DFT results

crystal  space group  functional  atomic volume [Å^3/atom]
Na2LiRhCl6  R3  HSE06  24.3
Ru5Ni  P-6m2  r2SCAN+rVV10  13.0
Sn3Al2SiO11  P1  SevenNet-0+D3(BJ) (machine-learned potential)  14.8
AlHf2C  R-3m  PBEsol  16.3